| Crystal | Space group | Functional | Elastic shear modulus [GPa] | Modulus of elasticity [GPa] | Poisson's ratio ν | Density [g/cm³] | Bulk modulus B [GPa] | Universal elastic anisotropy index |
|---|---|---|---|---|---|---|---|---|
| intermetallic PtCu3Au2 | #65 | r2SCAN | 50.2 | 138 | 0.37 | 15.3 | 175 | 1.7 |